First-principles data

According to HSE06 hybrid DFT, Mo(Ge) in ordered GeSe₀.₂₅S₀.₇₅ (P1̄) (an ordered alloy, on the 2i site with 3 S neighbours at a mean 2.44 Å) has a Mo–S nearest-neighbour bond length for charge -2 of 2.43 Å and a distance of the Mo atom from the lattice site, charge -2 of 0.86 Å.